Computed values

GdNi7O12 (Im-3) / r2SCAN+U / volume: 9.3 Å³/atom